Calculated properties

Task: estimate the PW6B95-D3(BJ)//ωB97X-D3(BJ) result for the reactant complex (RC) for the ligand-exchange reaction NiCl<sub>2</sub> + Al(C<sub>2</sub>H<sub>5</sub>)<sub>3</sub> → Ni(C<sub>2</sub>H<sub>5</sub>)Cl + Al(C<sub>2</sub>H<sub>5</sub>)<sub>2</sub>Cl in the gas phase (S = 1) (remark: not checked against measurements).
Answer: enthalpy minus the summed enthalpies of the isolated reactants, all at 298 K -46.5 kJ mol⁻¹